r2SCAN+rVV10 predicts that tin thiohypodiphosphate (Sn2P2S6) [P21/c] has a calculated band gap of 1.79 eV.
r2SCAN+rVV10 gives Ca2AuSb [Cmcm] a calculated band gap of 0.00 eV.
DD-r2SCANH with spin-orbit coupling predicts that Cs2TiSb2S6 [P-3] has a calculated band gap of 1.97 eV.
r2SCAN0 gives PbCl2-type strontium fluoride a calculated band gap of 10.82 eV.
r²SCAN predicts that CsFeO2 [P41212] has a calculated band gap of 2.88 eV.
PBEsol predicts that defect pyrochlore CsW2O6 has a calculated band gap of 0.00 eV.
r²SCAN gives Rb2CrAgH6 [P-3m1] a calculated band gap of 2.08 eV.
HSE06 gives LaScS3 [Pnma] a calculated band gap of 2.78 eV.
r²SCAN predicts that KMgIr4ZnP2 [P4/mmm] has a calculated band gap of 0.00 eV.
HSE06 gives Ag2Bi2SeS3 [R-3m] a calculated band gap of 1.25 eV.
r²SCAN gives W3CoB4 [Pmm2] a calculated band gap of 0.00 eV.
HSE06 predicts that SrSiS3 [P21/c] has a calculated band gap of 4.16 eV.